Simulation summary

[RPBE ΔSCF on r2SCAN+rVV10 geometries] gaseous butanethiol (BuSH), C atom (bonded to 2 H and 2 C; the higher in binding energy of 2 such), isolated molecule: binding energy Eb of the carbon 1s level with respect to the vacuum level on a scale anchored to one measured peak = 290.64 eV, ΔBE(C 1s) vs. gas-phase CH4 (reference C bonded to 4 H) = -0.20 eV
[PBEsol ΔSCF on r2SCAN+rVV10 geometries] amorphous HfO2 with 6.7 OH per nm², C atom (bonded to 3 H and C; the lower in binding energy of 2 such) of intact adsorbed iPrOH, coverage 0.84 per nm² (remark: its lab check passed, but had no case like this; one small patch, and a learned potential made the glass): EB(C 1s) (adsorbate-free surface E_vac = 0, calibrated to one experimental line) = 289.48 eV
[r2SCAN ΔSCF on r2SCAN+rVV10 geometries] bare Ir(111), C atom (in CH3; bonded to 3 H, and to 2 Ir of the surface) of reacted BMe3 (split into C2H6B (on Ir) and CH3 (on Ir)), coverage 0.98 per nm² (remark: its lab check passed, but had no case like this; other products may be lower): C 1s binding energy (referenced to the Fermi level, calibrated to one measured line) = 283.99 eV
[r2SCAN ΔSCF on r2SCAN+rVV10 geometries] clean Mo(110), C atom (in C8H10O2Ru; bonded to 3 C and Ru; one of 2 alike) of the adsorbed product of the step Ru(dmbd)(CO)3 → Ru(dmbd)(CO)2* + CO* (dmbd = 2,3-dimethylbutadiene), coverage = 0.89/nm2 (remark: its lab check passed, but had no case like this; the product may have lower forms; a charge-transfer final state, so the main line may lie higher): C 1s binding energy (referenced to the Fermi level, calibrated to one measured line) = 284.65 eV
[PBEsol ΔSCF on r2SCAN+rVV10 geometries] O/TiN(111) (1 ML in bulk-continuation N sites, 1/3 of the O present as OH), C atom (bonded to 2 C and O) of intact adsorbed hexafluoroacetylacetone (enol), coverage = 1.08/nm2 (remark: its lab check passed, but had no case like this; an idealized termination; a bond of the surface opens): C 1s binding energy (referenced to the Fermi level, calibrated to one measured line) = 286.08 eV
[r2SCAN ΔSCF on r2SCAN+rVV10 geometries] dried amorphous SiO2, with strained, exposed Si and 1.4 free OH per nm², C atom (bonded to 3 H and C; one of 2 alike) of intact adsorbed acetylacetone (enol), coverage 0.69 per nm² (remark: its lab check passed, but had no case like this; one small patch, and a learned potential made the glass; the surface is metastable, as it has a lower form; at best metastable, as a reacted form is lower): EB(C 1s) (adsorbate-free surface E_vac = 0, calibrated to one experimental line) = 291.33 eV
[r2SCAN ΔSCF on r2SCAN+rVV10 geometries] clean (110)-oriented RuAl surface, C atom (bonded to 2 F, and to 2 Ru of the surface) of intact adsorbed CF2, coverage = 1.00/nm2 (remark: its lab check passed, but had no case like this; at best metastable, as a reacted form is lower): C 1s binding energy (referenced to the Fermi level, calibrated to one measured line) = 286.73 eV
[HSE06 ΔSCF on r2SCAN+rVV10 geometries] pristine surface of amorphous InGaZnO4, C atom (in CH3Zn; bonded to 3 H and Zn) of reacted ZnMe2 (split into CH3Zn (on O) and CH3 (on In)), coverage = 0.86/nm2 (remark: its lab check passed, but had no case like this; one small patch, and a learned potential made the glass; other products may be lower): EB(C 1s) (adsorbate-free surface E_vac = 0, calibrated to one experimental line) = 288.80 eV
[RPBE ΔSCF on r2SCAN+rVV10 geometries] Ru(0001) slab with an ordered (2×2) overlayer of O adatoms in threefold hcp positions (¼ monolayer), C atom (bonded to 2 H, C and Ru, and to Ru of the surface) of intact adsorbed (2,4-dimethylpentadienyl)(ethylcyclopentadienyl)ruthenium, coverage = 0.99/nm2 (remark: its lab check passed, but had no case like this): C 1s binding energy (referenced to the Fermi level, calibrated to one measured line) = 284.10 eV
[r2SCAN ΔSCF on r2SCAN+rVV10 geometries] Si(100)-(2×1):H with H–Si–Si–H dimers, C atom (in C3H8N; bonded to 2 H, N and C) of the adsorbed product of the step Si-H* + Hf(NEtMe)4 → Si-NEtMe* + HfH(NEtMe)3, coverage = 0.85/nm2 (remark: the product may have lower forms): EB(C 1s) (adsorbate-free surface E_vac = 0, calibrated to one experimental line) = 290.15 eV
[r2SCAN ΔSCF on r2SCAN+rVV10 geometries] a-Al2O3 with OH coverage of 7.2 nm⁻², C atom (bonded to 3 H and C) of intact adsorbed BuNH2, coverage = 0.90/nm2 (remark: one small patch, and a learned potential made the glass; the surface is metastable, as it has a lower form): EB(C 1s) (adsorbate-free surface E_vac = 0, calibrated to one experimental line) = 290.16 eV
[RPBE ΔSCF on r2SCAN+rVV10 geometries] clean (001)-oriented C54 TiSi2 surface, C atom (bonded to 3 H and C) of intact adsorbed EtOH, coverage = 0.64/nm2 (remark: its lab check passed, but had no case like this; the thin slab distorts; the surface is metastable, as it has a lower form; the hole is probably overscreened in this small cell): C 1s binding energy (referenced to the Fermi level, calibrated to one measured line) = 286.09 eV
[HSE06 ΔSCF on r2SCAN+rVV10 geometries] gaseous ethoxytrimethylsilane (SiMe3(OEt)), C atom (bonded to 2 H, O and C), isolated molecule: binding energy Eb of the carbon 1s level with respect to the vacuum level on a scale anchored to one measured peak = 292.06 eV, ΔBE(C 1s) vs. gas-phase CH4 (reference C bonded to 4 H) = 1.22 eV
[r2SCAN ΔSCF on r2SCAN+rVV10 geometries] CoSi2(111) (bare, Si-Co-Si termination), C atom (bonded to 2 O and C, and to Si of the surface) of intact adsorbed CF3COOH, coverage = 0.91/nm2 (remark: its lab check passed, but had no case like this; at best metastable, as a reacted form is lower): C 1s binding energy (referenced to the Fermi level, calibrated to one measured line) = 287.25 eV
[PBEsol ΔSCF on r2SCAN+rVV10 geometries] AlN(10-10), with one NH2 on each top Al and one H on each top N, C atom (in C9H24HfN3; bonded to 2 H, N and C; one of 3 alike) of the adsorbed product of the step N-H* + Hf(NEtMe)4 → N-Hf(NEtMe)3* + HNEtMe, coverage 1.08 per nm² (remark: its lab check passed, but had no case like this; the product may have lower forms): EB(C 1s) (adsorbate-free surface E_vac = 0, calibrated to one experimental line) = 289.21 eV
[PBEsol ΔSCF on r2SCAN+rVV10 geometries] clean Rh(111), C atom (bonded to 3 C and Ru; C-C 1.45 to 1.51 Å, C-Ru 2.29 Å) of intact adsorbed Ru(EtCp)2, coverage = 1.01/nm2 (remark: its lab check passed, but had no case like this; partly dissociated, with a bond stretched by over 18%): C 1s binding energy (referenced to the Fermi level, calibrated to one measured line) = 284.13 eV
[PBEsol ΔSCF on r2SCAN+rVV10 geometries] bare (-111) surface of monoclinic ZrO2, C atom (bonded to H, N and C; one of 2 alike) of intact adsorbed pyridine, coverage = 0.75/nm2 (remark: its lab check passed, but had no case like this): EB(C 1s) (adsorbate-free surface E_vac = 0, calibrated to one experimental line) = 291.30 eV
[HSE06 ΔSCF on r2SCAN+rVV10 geometries] clean (100)-oriented MgO surface, C atom (bonded to 3 H and C) of intact adsorbed acetic acid, coverage = 0.71/nm2 (remark: at best metastable, as a reacted form is lower): EB(C 1s) (adsorbate-free surface E_vac = 0, calibrated to one experimental line) = 290.98 eV
[PBEsol ΔSCF on r2SCAN+rVV10 geometries] bare Cu(111), C atom (in CH3; bonded to 3 H, and to 3 Cu of the surface) of reacted (3-dimethylaminopropyl)dimethylindium (split into C6H15InN (on Cu) and CH3 (on Cu)), coverage 1.14 per nm² (remark: its lab check passed, but had no case like this; other products may be lower): C 1s binding energy (referenced to the Fermi level, calibrated to one measured line) = 283.85 eV
[RPBE ΔSCF on r2SCAN+rVV10 geometries] gaseous bis(tert-butylimido)bis(dimethylamido)tungsten (W(NtBu)2(NMe2)2), C atom (bonded to 3 H and C; one of 6 alike), isolated molecule (remark: its lab check passed, but lacked some of these elements): binding energy Eb of the carbon 1s level with respect to the vacuum level on a scale anchored to one measured peak = 289.81 eV, ΔBE(C 1s) vs. gas-phase CH4 (reference C bonded to 4 H) = -1.03 eV
[PBEsol ΔSCF on r2SCAN+rVV10 geometries] β-Si3N4(0001) with 6.0 NH2 and 6.0 NH per nm², C atom (in C3H7Cl2Si; bonded to 2 H, C and Si) of the adsorbed product of the step N-H* + Si(nPr)Cl3 → N-Si(nPr)Cl2* + HCl, coverage 0.67 per nm² (remark: its lab check passed, but had no case like this; the product may have lower forms): EB(C 1s) (adsorbate-free surface E_vac = 0, calibrated to one experimental line) = 288.75 eV
[PBEsol ΔSCF on r2SCAN+rVV10 geometries] TaN(100) (cubic, clean, distorted), C atom (in CO; bonded to O, and to N of the surface) of reacted CO (turned into CNO (with N from the slab, on Ta)), coverage = 0.65/nm2 (remark: its lab check passed, but had no case like this; the thin slab distorts; the surface is metastable, as it has a lower form; includes a rearrangement of the slab; the slab is probably too thin, so it may be 0.4 eV off; other products may be lower): C 1s binding energy (referenced to the Fermi level, calibrated to one measured line) = 287.48 eV
[r2SCAN ΔSCF on r2SCAN+rVV10 geometries] gaseous imidazole, C atom (bonded to H and 2 N), single molecule in vacuum: binding energy Eb of the carbon 1s level with respect to the vacuum level on a scale anchored to one measured peak = 291.92 eV, ΔBE(C 1s) vs. gas-phase CH4 (reference C bonded to 4 H) = 1.08 eV, C 1s initial-state shift vs. C bound to 4 H in CH4(g) = 2.06 eV, final-state relaxation contribution to the C 1s chemical shift from carbon bonded to 4 hydrogen atoms in the free CH4 molecule = -0.98 eV
[PBEsol ΔSCF on r2SCAN+rVV10 geometries] gaseous tetrakis(tert-butoxo)tin (Sn(OtBu)4), C atom (bonded to O and 3 C; one of 4 alike), isolated molecule: binding energy Eb of the carbon 1s level with respect to the vacuum level on a scale anchored to one measured peak = 291.81 eV, ΔBE(C 1s) vs. gas-phase CH4 (reference C bonded to 4 H) = 0.97 eV